First-principles data

r2SCAN+rVV10 run on MgCd3Sb8 (C222), (311) surface finished: surface formation energy = 0.53 J/m2
r2SCAN+rVV10 run on LiW2O4I2Br3 (P-1), (100) surface finished: surface formation energy = 0.10 J/m2
r²SCAN run on CdIr3O8 (Cmmm), (100) surface finished: surface formation energy = 0.97 J/m2
r²SCAN run on PbNb2O6 (No. 15), (11-1)-oriented surface finished: surface formation energy = 0.66 J/m2
r2SCAN+rVV10 run on Sb2TeS2 (No. 160), (01-18)-oriented surface finished: surface formation energy = 0.29 J/m2
r²SCAN run on LiMgTi2TaC2O3 (No. 11), (10-2)-oriented surface finished: surface formation energy = 1.24 J/m2
r2SCAN+rVV10 run on Rb2GeBr6 (No. 225), (211)-oriented surface finished: surface formation energy = 0.22 J/m2
r²SCAN run on monoclinic Gd2O3 (C2/m), (401) surface finished: surface formation energy = 0.99 J/m2
r2SCAN+rVV10 run on Li2In4AlAs3Se4 (No. 36), (010)-oriented surface finished: surface formation energy = 0.30 J/m2
r²SCAN run on Ba2YAlO5 (No. 11), (10-1)-oriented surface finished: surface formation energy = 0.98 J/m2
PBEsol run on La2Ga3AlN6 (No. 1), (110)-oriented surface finished: surface formation energy = 1.23 J/m2
r²SCAN run on LuZrCdTl5 (No. 47), (102)-oriented surface finished: surface formation energy = 0.59 J/m2
r²SCAN run on Zr5Zn4 (I4/mmm), (103) surface finished: surface formation energy = 1.96 J/m2
r2SCAN+rVV10 run on PtSnS (No. 29), (010)-oriented surface finished: surface formation energy = 0.86 J/m2
r²SCAN run on B6TeO12 (No. 148), (01-12)-oriented surface finished: surface formation energy = 0.13 J/m2
r2SCAN+rVV10 run on KCu2Se2 (I4/mmm), (105) surface finished: surface formation energy = 0.46 J/m2
r2SCAN+rVV10 run on Zr2Co2SnTe (No. 115), (101)-oriented surface, no spin (remark: may be polar) finished: surface formation energy = 1.98 J/m2
r²SCAN run on SrLaC4 (No. 141), (100)-oriented surface finished: surface formation energy = 0.52 J/m2
r²SCAN run on Zr4Si7 (No. 115), (115)-oriented surface finished: surface formation energy = 1.62 J/m2
r²SCAN run on ZnBeS2 (Pmm2), (100) surface finished: surface formation energy = 0.57 J/m2
r²SCAN run on TaAlSi (Cmcm), (131) surface finished: surface formation energy = 1.71 J/m2
r2SCAN+U run on TlV3O8 (No. 11), (001)-oriented surface finished: surface formation energy = 0.14 J/m2
r²SCAN run on W3Mo (No. 223), (211)-oriented surface finished: surface formation energy = 3.62 J/m2
r²SCAN run on Y3Mg3N5 (No. 194), (11-22)-oriented surface finished: surface formation energy = 1.92 J/m2
r²SCAN run on ScSbTe (No. 129), (110)-oriented surface finished: surface formation energy = 0.44 J/m2
r2SCAN+rVV10 run on Hg3Te2I2 (No. 199), (100)-oriented surface finished: surface formation energy = 0.32 J/m2
r2SCAN+rVV10 run on Sr4Sb2Te (No. 122), (001)-oriented surface finished: surface formation energy = 0.75 J/m2
r²SCAN run on WFe2Zn (No. 225), (110)-oriented surface finished: surface formation energy = 2.38 J/m2
r2SCAN+rVV10 run on IrSiS (P21/c), (100) surface finished: surface formation energy = 1.06 J/m2
r²SCAN run on β-YF3, (121)-oriented surface finished: surface formation energy = 0.85 J/m2
r2SCAN+rVV10 run on Ti3Ru2OsP3 (No. 62), (121)-oriented surface finished: surface formation energy = 2.38 J/m2
r²SCAN run on V2MnFe6Al3 (Immm), (130) surface (remark: may be polar) finished: surface formation energy = 2.49 J/m2